Computed values

Within r²SCAN+U, ZrVF6 (space group Fm-3m) is found to have a magnetization M of 0.00 μ_B/atom. Bi$_{4}$O$_{17}$Sr$_{8}$ (space group Cm) was studied in r²SCAN, where its magnetization M equals 0.00 μ_B/atom. Within r²SCAN, Ba5Y3Se8 (space group R-3m) is found to have a magnetization M of 0.00 μ_B/atom. Na2Mo2O7 (space group Cmce) was studied in r²SCAN, where its magnetization M equals 0.00 μ_B/atom. Within r²SCAN, Rh$_{3}$Tc (space group P6$_{3}$/mmc) is found to have a magnetization M of 0.00 μ_B/atom. Ga$_{2}$GePbS$_{6}$ (space group Fdd2) was studied in r²SCAN+rVV10, where its magnetization M equals 0.00 μ_B/atom. Within r²SCAN, As$_{3}$Mg$_{4}$Na (space group R$\bar{3}$m) is found to have a magnetization M of 0.00 μ_B/atom. 2H-MoTe$_{2}$ (space group P6$_{3}$/mmc) was studied in r²SCAN+rVV10, where its magnetization M equals 0.00 μ_B/atom. Within r²SCAN, PdSeS (space group P212121) is found to have a magnetization M of 0.00 μ_B/atom. Within r²SCAN, CoEuGe$_{3}$ (space group I4mm) is found to have a magnetization M of 0.00 μ_B/atom. Within r²SCAN, NdTh (space group R$\bar{3}$m) (remark: 4f moments left out) is found to have a magnetization M of 0.00 μ_B/atom. V4GaC2 (space group P63/mmc) was studied in r²SCAN, where its magnetization M equals 0.00 μ_B/atom.